Calculated properties

| Crystal | Symmetry | System | Method | Remark | Result |
|---|---|---|---|---|---|
| N_O near the a-Al2O3/a-In3GaZn2O8 interface | - | 6.9 Å into the amorphous In3GaZn2O8 from interface 1, at a site bonded to 1 Ga + 1 In + 2 Zn | HISS | one site in one model; includes a wider rearrangement of the stack; not converged with the cell's size; its depth differs with its charge; the same calculation in HSE06 missed its lab check | U_eff = E(q+1) + E(q−1) − 2E(q) at q = +4 -0.10 eV; U_eff = E(q+1) + E(q−1) − 2E(q) at q = +3 0.31 eV |
| the aqueous oxidation of the Si-Si bond of SiF3-Si(SiH3)2GeH3 (a cluster model of SiGe) by HO2⁻ | - | 3 further explicit waters, etchant at 1 mol/L, multistep oxidation | LC-ωPBE-D3(BJ)/SMD//B3LYP-D4 | this method missed its lab check | Δ‡G at 25 °C (greatest increase from the reactants or any preceding local minimum) 57.5 kJ/mol; lg(k/s⁻¹) per bond from Eyring theory at 25 °C and c(etchant) = 1 mol/L 2.7 |
| rutile SnO2 | #136 | vacancy–niobium defect pair (VSn–NbSn), charge -2, spin 1/2, about C1 symmetry, nucleus: Sn with 6 O at 2.02 to 2.07 Å, 2.06 Å from the atom with the most spin | PBEsol on HSE06 geometries | the isotropic part lacks core polarization | isotropic ¹¹⁹Sn hyperfine coupling constant A_iso 256 MHz; ¹¹⁹Sn dipolar hyperfine coupling T (A∥ = a_iso + 2T) 3.70 MHz |
| non-crystalline In-Ga oxide of metal composition In:Ga = 1:2 | - | O atom (bonded to 1 In and 3 Ga; 2.91 Å from the defect) at an O vacancy holding one H (charge +1; as H on metal; the missing O was bonded to 3 In and 1 Ga; nearest metals Ga at 1.9 Å, In at 2.1 Å, In at 2.3 Å, In at 2.7 Å and In at 3.6 Å) | DFT-r2SCAN | such values missed their lab check; a learned potential made the glass; the sign means little, as η is near 1 | electric quadrupole coupling constant C_Q of the O-17 nucleus -4.12 MHz; quadrupole asymmetry parameter η 0.95 |
| MgO | Fm-3m | Al on Mg's site next to a vacancy of Mg, in its lowest form at each charge | HSEsol | the supercell may bias an open shell's anisotropy; not checked against measurements | lowest principal elastic dipole moment at charge 0 (positive sign: defect expands the lattice) -4.1 eV; intermediate eigenvalue of the elastic dipole tensor in charge state 0 (positive for lattice expansion) -3.6 eV; P1 in the 0 charge state (elastic dipole principal values ordered P1 ≥ P2 ≥ P3, positive for dilatation of the crystal) -1.6 eV |
| Rh_i in a-Si:H ([H] = 10 at.%) | - | charge +1, Fermi level at mid-gap, mean over cells' lowest sites | HSE06 on r2SCAN geometries | not checked against measurements; a learned potential made the glass; the glass settled further in some cells | solution energy relative to a free Rh atom -6.02 eV |
| a-InGaZnO4 terminated by OH at an areal density of 6.9 nm⁻² | - | band of the Mo-O stretch of O bonded to Ga and Mo (mixed with the Ga-O stretch of O bonded to Ga and Mo; one mode per cell) at the reacting site after the step O-H* + MoO2Cl2 → O-MoO2Cl* + HCl, 1.2 nm² cell | r2SCAN+rVV10 | not checked against measurements; one small patch, and a learned potential made the glass; the product may have lower forms | IR intensity per cell from the dynamic dipole normal to the surface 9.1 km/mol |
| V_O–2H complex near the interface of a-ZrO2 on a-Al2O3 | - | 0.1 Å into the amorphous Al2O3 from interface 1 | DFT-HSE06 | one site in one model; this method missed its lab check | isotropic hyperfine coupling constant A_iso of the 91Zr nucleus with the most spin density, charge state +1 47.9 MHz |